First-principles data

formula	system	method	WBO_min(Pb–O_P)	highest Wiberg index of the Pb–O(phosphoryl) bonds to the ligand	lowest Pb–OH2 Wiberg bond index	largest Pb–O(water) Wiberg bond index
aqueous [Pb(H2PO4)2(H2O)3]	roughly square pyramidal, singlet, ligand bound by 2 phosphoryl O, protonated at phosphoryl O ×4; ligand, in any protonation state: phosphate	ωB97M-V/SMD//B3LYP-D4 with no outer waters	0.29	0.31	0.18	0.21